First-principles data

Q: What does PBEsol give for YInSc2Al2N6 (space group Cm)?
A: The compression modulus is 201 GPa.